DFT results

- HgS4SnZn2 (P-42m): r2SCAN (remark: doubtful: the cell and its end members may not have kept one structure) mixing enthalpy with respect to P-43m SnHg3S4 and P-43m SnZn3S4 -8.015 meV/atom